DFT results

slab model of the monoclinic HfO2 (-111) surface (P21/c, free-standing, 6 cation layers), 2×1 in-plane supercell, bare slab, 2 La replacing Hf plus 1 O vacancy in a 87 Å² cell, dopants in the topmost cation layer by r2SCAN+rVV10 (remark: not checked against measurements) → La dopant formation energy with hexagonal La2O3 as source and monoclinic HfO2 as sink -0.742 eV per La, doping-induced shift of the dopant-side vacuum level relative to the far-side vacuum level -0.85 eV
unsupported 6-cation-layer Hf0.5Zr0.5O2 (001) slab cleaved from the antipolar Pbca phase, indices relative to a 10.0 × 5.2 × 5.1 Å cell, Hf and Zr ordered in alternate planes, without passivation, 2 La_Hf and 1 O vacancy per 53 Å² cell, dopants in the slab's central layers by PBEsol on r2SCAN+rVV10 geometries (remark: not checked against measurements; the doped film is only metastable) → La dopant formation energy with hexagonal La2O3 as source and monoclinic HfO2 as sink 0.303 eV per La, unsigned change in vacuum-level step relative to the undoped film 0.50 eV
free-standing (101) slab of tetragonal (P42/nmc) ZrO2 with 6 cation layers, indexed on a 3.6 × 3.6 × 5.2 Å cell, bare, doped with 1 La for Zr and 1 F for O per 45 Å² cell, dopants in the middle layers by one-shot HSE06 on r2SCAN+rVV10 orbitals and geometries (remark: not checked against measurements) → E_sol, La from hexagonal La2O3 and HF, monoclinic ZrO2 and H2O given off -0.757 eV per La
freestanding AlN thin film with (0001) orientation and 7 cation layers derived from the wurtzite structure (P63mc), 2×2 cell (33 Å²), OH⁻ on the +P face and H⁺ on the −P face, 3 each, 1 La-for-Al substitution(s) in the outermost cation layer at the −P surface by r2SCAN+rVV10 (remark: not checked against measurements; includes a lasting rearrangement of the host) → solution energy (taking up rock-salt LaN and giving off wurtzite AlN) 1.572 eV per La
I41/amd TiO2 (anatase) as a freestanding (101) slab 6 cation layers thick, dopants in the surface cation layer: 1 La for Ti and 1 interstitial H in a bare 2×1 cell of 39 Å² by one-shot HSE06 on r2SCAN+rVV10 orbitals and geometries (remark: not checked against measurements) → solution energy (taking up hexagonal La2O3 and H2O and giving off rutile TiO2) 0.003 eV per La